Computed values

CuP₂O₄H₄ (P2₁/c, no. 14); r2SCAN+D3(BJ); maximum atom-resolved spin moment 0.729 μ_B